First-principles data

Compound, Symmetry, Case, Theory, Result
rhombohedral Cu₇Zn₄S₈, R3m, -, DFT-r2SCAN, formation energy -0.5 eV per atom
trigonal AgHg, P3̄m1, face: (0 0 1), "a learned potential, on slabs that it relaxed and DFT didn't", "average surface energy of the equilibrium crystal shape from slabs relaxed with a machine-learned potential rather than DFT 0.66 J/m^2; percentage area of the dominant form in the equilibrium habit, from slabs optimised with a machine-learned interatomic potential and not DFT 46 %; flatness of the equilibrium crystal shape from slabs relaxed with a machine-learning potential rather than DFT 1.27; equilibrium morphology elongation (slabs optimised with an ML potential, not with DFT) 1; sphericity of the equilibrium crystal shape from slabs relaxed with a machine-learning potential rather than DFT 0.89; area fraction of {001} facets in the Wulff shape (MLIP-relaxed slabs, no DFT relaxation) 32 %"